First-principles data

At the r2SCAN level, Zr3CuZn2 (P4/mmm) shows a plasma frequency of 3.22 eV, a rms Fermi velocity of 2.78 ×10⁵ m/s, a resistivity times mean free path of 14.9 ×10⁻¹⁶ Ω m², a lowest plasma frequency of 3.19 eV, a highest plasma frequency of 3.23 eV and a resistivity times mean free path along best axis of 13.9 ×10⁻¹⁶ Ω m².